Simulation summary

Task: estimate the r2SCAN+rVV10 result for a freestanding (110)-oriented monoclinic HfO2 (P21/c) thin film with a thickness of 8 cation layers (1 O per face in a 38 Å² surface unit cell, each replaced with 2 F) (remark: not checked against measurements).
Answer: spacing between cation layers 1 and 2 (counted from the surface, mean of both faces) 1.400 Å, spacing between cation layers 2 and 3 (counted from the surface, mean of both faces) 2.164 Å, spacing between cation layers 3 and 4 (counted from the surface, mean of both faces) 1.480 Å and spacing between cation layers 4 and 5 (counted from the surface, mean of both faces) 2.125 Å

Task: estimate the r2SCAN+rVV10 result for a vacuum-separated Hf0.5Zr0.5O2 (001) slab containing 6 cation planes and constructed from the non-centrosymmetric orthorhombic structure (space group Pca2_1) (polar axis c, Hf and Zr in alternate planes, at +1.5% biaxial strain, with 1 × (OH⁻ added on the positive face and H⁺ added on the negative face) per 27 Å² cell) (remark: not checked against measurements).
Answer: spacing between cation layers 1 and 2 (counted from the polarization's positive face) 2.390 Å, spacing between cation layers 2 and 3 (counted from the polarization's positive face) 2.485 Å, spacing between cation layers 3 and 4 (counted from the polarization's positive face) 2.487 Å, spacing between cation layers 4 and 5 (counted from the polarization's positive face) 2.522 Å and spacing between cation layers 5 and 6 (counted from the polarization's positive face) 2.468 Å

Task: estimate the r2SCAN+rVV10 result for a free-standing (100) film of 8 cation layers cut from tetragonal (P42/nmc) ZrO2 (indexed on a 3.6 × 3.6 × 5.2 Å cell, with 1 × (O replaced by 2 F) on each face per 37 Å² cell) (remark: not checked against measurements; it may have no barrier to the lower form; only metastable).
Answer: spacing between cation layers 1 and 2 (counted from the surface, mean of both faces) 1.489 Å, spacing between cation layers 2 and 3 (counted from the surface, mean of both faces) 2.018 Å, spacing between cation layers 3 and 4 (counted from the surface, mean of both faces) 1.675 Å and spacing between cation layers 4 and 5 (counted from the surface, mean of both faces) 1.916 Å